Computed values

- CuAu-type In0.5Ga0.5As, gallium self-interstitial (Ga(i)): r²SCAN+rVV10 with HSE06 band edges (remark: further charges may be stable) unpaired electrons (charge +2) 1, unpaired electrons (charge +1) 0.00
- orthorhombic MoO3 (Pna21, #33), substitutional antimony on the molybdenum site (Sb(Mo)): r²SCAN with HSE06 band edges emission width at 300 K (electron capture at charge 0) 0.64 eV
- Cd3BeS4 (I-42m), S on Cd's site, site 2a at 0 0 0: r²SCAN with HSE06 band edges (remark: further charges may be stable) transition level above valence band (-1/-2) 2.01 eV, transition level below conduction band (-1/-2) 0.70 eV
- YVO4 (I41/amd), neutral V vacancy, V-rich: r2SCAN unrelaxed formation energy 17.44 eV, change of net moment 1 μB
- orthorhombic CaY4Bi5 (Immm, #71), (0 1 1) facet, terminated by half a layer of Ca, with Bi beneath: r²SCAN+rVV10 outer atoms move out from slab middle (Ca) -0.14 Å
- orthorhombic Sr2ZnP2 (Ibam, #72), antisite phosphorus on the zinc sublattice (P(Zn)), in the growth limit that most favours this defect: r²SCAN+rVV10 with HSE06 band edges (remark: further charges may be stable) formation energy with Fermi level in mid gap 1.96 eV
- orthorhombic CaB4S7 (Pmn21, #31), antisite boron on the sulfur sublattice (B(S)), 4b site (0.24, 0.84, 0.51): HSE06 (remark: further charges may be stable) transition level above valence band (-1/-2) 3.11 eV, transition level below conduction band (-1/-2) 0.67 eV, transition level above valence band (-2/-3) 3.75 eV, transition level below conduction band (-2/-3) 0.03 eV
- Pd2AuF6 (C2/m): r²SCAN+rVV10 sizes of spin moments (with spin-orbit coupling, Au) 0.50 μB